* RaCaMgAs₂ (space group Cmc2₁, no. 36): r2SCAN+rVV10 Mg–As nearest-neighbor distance 2.65 angstrom, Ca–As nearest-neighbor distance 2.97 angstrom, Ra–As nearest-neighbor distance 3.43 angstrom
* HfPdGa (space group P6₃/mmc, no. 194): DFT-r2SCAN Pd–Ga nearest-neighbor distance 2.57 angstrom, shortest Hf–Hf bond length 2.94 angstrom
* Ba3TeO6 (space group Fm-3m): DFT-r2SCAN Te–O nearest-neighbor distance 1.93 angstrom, Ba–O nearest-neighbor distance 2.49 angstrom
* FrPdF5 (space group Imma): DFT-r2SCAN Pd–F nearest-neighbor distance 1.90 angstrom, Fr–F nearest-neighbor distance 3.03 angstrom